First-principles data

transition-state theory on r2SCAN+rVV10 gives the reaction P-O + H2 → P-H + H-O of one molecule with one P-O bond in amorphous Si28B6P4O75 (BPSG, 3 B : 2 P : 14 Si) (for cleavage of one typical 1.57 Å bond between the P under attack (bound to 4 O) and the departing O (bound to 1 P and 1 Si, bond angle 128°)) (remark: not checked against measurements; the glass is a bond-switching model; the highest of 2 saddles; the H passes by way of another atom; a higher saddle may lie on the way; no tunnelling or back reaction) a log10(A/s⁻¹) at 25 °C (ZPE term included in A) of 10.8, a log10 of the reaction rate constant k in s⁻¹ at 400 °C, starting from the molecular precursor state beside the bond of -6.0, a reaction rate per bond at 400 °C in equilibrium with a gas reservoir at 1 bar (log10 of the value in s⁻¹) of -10.0, a log10(A/s⁻¹) at 400 °C (ZPE term included in A) of 10.6, a log10 of the reaction rate constant k in s⁻¹ at 900 °C, starting from the molecular precursor state beside the bond of 0.9 and a reaction rate per bond at 900 °C in equilibrium with a gas reservoir at 1 bar (log10 of the value in s⁻¹) of -3.0. RPA+rSE@PBEsol//r2SCAN+rVV10 predicts that adsorbed H2O on TMS-capped α-cristobalite SiO2(101), 2.4 O-TMS/nm² and 2.4 OH/nm² (molecular adsorbate, areal density 0.61 nm⁻²) (remark: not checked against measurements; one of several forms of this termination) has an E_ads (negative for stable adsorption) of -0.76 eV. r2SCAN meta-GGA gives the 24 In atoms in InGaZnO4 (amorphous, quench rate = 3 K/ps) (undefected host, quenched structure no. 1) (remark: not checked against measurements; a learned potential made the glass) a width (standard deviation) of the distribution of initial-state 1s shifts over indium atoms of 0.36 eV, a most negative In 1s core-level binding-energy shift from the average (initial-state approximation) of -0.51 eV and a maximum initial-state In 1s binding-energy shift relative to the mean over these atoms of 0.67 eV. r2SCAN meta-GGA gives an In atom (bonded to 6 O; 3.67 Å from the defect) at interstitial H (charge -1; as H on metal; nearest metals Zn at 1.6 Å, In at 2.1 Å, In at 2.9 Å, In at 3.0 Å and In at 3.1 Å) in amorphous 4:2:3 indium-gallium-zinc oxide (remark: such values missed their lab check, which had only other elements; a learned potential made the glass; usually not the lowest form at this charge) a ¹¹⁵In C_Q of -174 MHz and an asymmetry parameter η of the electric field gradient tensor of 0.21. r2SCAN-D4//rev-vdW-DF2 gives gaseous CuC9H19N2O in the saturated vapor over solid Cu2(C9H19N2O)2 (C9H19N2O has SMILES CCOC(=NC(C)C)[N-]C(C)C) (molecular crystal, space group P21/c, 2 formula units per primitive cell) (remark: the same calculation in rev-vdW-DF2 missed its lab check on differences between like compounds; melting and decomposition are ignored; this method overstates metal-organics' vapor pressures, on average over tenfold; a very soft mode may overstate the entropy and pressure) a vapor mole fraction y_i at P_sat = 1 Torr of 8.3e-27. r2SCAN+rVV10//rev-vdW-DF2 predicts that an adlayer of WCp on W(110) (1.78 nm² cell) (remark: not checked against measurements) has an adsorbate formation energy averaged over the layer, 0.6 nm⁻², with chemical potentials set by W(s), CH4(g) and H2(g) of 5.39 eV, an adsorbate formation energy averaged over the layer, 1.7 nm⁻², with chemical potentials set by W(s), CH4(g) and H2(g) of 4.87 eV, an adsorbate formation energy averaged over the layer, 2.2 nm⁻², with chemical potentials set by W(s), CH4(g) and H2(g) of 4.97 eV, an adsorbate formation energy averaged over the layer, 2.8 nm⁻², with chemical potentials set by W(s), CH4(g) and H2(g) of 5.02 eV, an adsorbate formation energy averaged over the layer, 3.4 nm⁻², with chemical potentials set by W(s), CH4(g) and H2(g) of 5.04 eV and an adsorbate formation energy averaged over the layer, 3.9 nm⁻², with chemical potentials set by W(s), CH4(g) and H2(g) of 5.25 eV. B2GP-PLYP-D3(BJ)//ωB97X-D3(BJ) gives the gas-phase dissociative electron attachment e⁻ + Co(SiCl3) → Co⁻ + SiCl3 (remark: not checked against measurements) a thermodynamic threshold (T = 0 K) of 1.83 eV. r2SCAN-D4/SMD//B3LYP-D4 predicts that aqueous Sc-O scission with HF as the etching species (Sc(OH)2(H2O)-OSc(OH)2(H2O) cluster for Sc2O3) (pathway with the entering group first bound to the metal, at 1 M etchant with 3 more explicit waters) (remark: this method missed its lab check; the metal has fewer neighbors than in many solids, so may react far more easily than its film; the metal may hold too few waters; ωB97M-V's barriers on metals are below measured ones; forms with a further bridge, which can be much lower, were left out) has a ΔG‡(25 °C, largest rise from reactants or any earlier minimum) of 48.3 kJ/mol and a log₁₀(k_TST/s⁻¹) per bond (25 °C, [etchant] = 1 M) of 4.3. PBE0-D3(BJ)//ωB97X-D3(BJ) predicts that the gas-phase dissociation CF3CH=CHF → CF3CHCH + F (parent molecule: (E)-1,3,3,3-tetrafluoropropene) (remark: not checked against measurements) has a bond cleavage energy at 0 K of 5.27 eV. harmonic transition-state theory on optB88-vdW//rev-vdW-DF2 gives the dissociation of adsorbed MoHCl4 into adsorbed MoCl4 and H on Mo(110) (remark: the same calculation in rev-vdW-DF2 missed its lab check on barriers; the saddle is mainly another motion than the bond's breaking) a 200 °C forward rate constant, log10(k/s⁻¹) of 8.8, a 300 °C forward rate constant, log10(k/s⁻¹) of 9.4, a 400 °C forward rate constant, log10(k/s⁻¹) of 9.9 and a common logarithm of the rate constant of the back reaction in s⁻¹ per site, at 300 °C and unit coverages of -0.4. r2SCAN meta-GGA predicts that an In atom (bonded to 5 O and 1 H; to 5 O without the defect; 2.03 Å from the defect) at interstitial H (charge -1; as H on metal; nearest metals In at 1.8 Å, In at 2.0 Å, In at 2.5 Å, In at 3.3 Å and In at 3.7 Å) in In2O3 (amorphous) (remark: not checked against measurements; a learned potential made the glass; usually not the lowest form at this charge; without the cell's charged background, about 0.2 eV higher per unit of positive charge; with the core hole its sign may differ) has an initial-state In 1s core-level binding energy shift relative to the In average in the defect-free film of -0.24 eV and an In 1s binding energy shift in the initial-state approximation, relative to the same atom without the defect of -0.35 eV. PBE0-D3(BJ)//ωB97X-D3(BJ) predicts that the gas-phase dissociation GaHMe2 → GaMe2 + H (remark: not checked against measurements) has a bond cleavage energy at 0 K of 3.28 eV. LDA on r2SCAN+rVV10 geometries gives the 180° domain wall on (10-10) in wurtzite SiC (the zigzag inversion boundary IDB*, at +4% biaxial strain across the polar axis) (remark: not checked against measurements) a domain wall energy of 396.5 mJ/m² and a Peierls energy barrier for one-step translation of the whole domain wall of 801.0 mJ/m². ωB97X-D3(BJ) predicts that the gas-phase insertion TS for SiCl4 + SiF2 → SiCl3SiClF2 (singlet reaction channel) has an absolute frequency of the imaginary mode of 161 cm⁻¹ and a Hirshfeld charge of the first reactant fragment of -0.03 e. DD-PBE0 on HSE06 geometries predicts that Al on Si's site next to interstitial Cr in diamond cubic Si (space group Fd-3m) (charge +1, spin 2, about Cs symmetry, nucleus: Si with 4 Si at 2.33 to 2.42 Å and 1 Cr at 2.53 Å, 2.53 Å from the atom with the most spin, mean of 2 alike) has a spin-up minus spin-down electron count in the atom's Voronoi cell of 0.068 electrons. TASK on r2SCAN geometries predicts that Zr-substituted β-Ga2O3 (C2/m, Zr on Ga sites, Zr/(Zr+Ga) = 8.33 at.%, 3.2×10²¹ cm⁻³) (periodically repeated neutral dopants, site with 6 O neighbors, r2SCAN lattice constants of the pristine host, no SOC) (remark: not checked against measurements; dopant states pin the Fermi level, so the carrier count is an estimate) has an E_F − E_C (rigid-band approximation, undoped host at the same electron concentration) of 1.636 eV and an electronic density of states at E_F from the undoped band structure, rigidly filled with the same number of conduction electrons of 3.2e+21 per eV per cm³.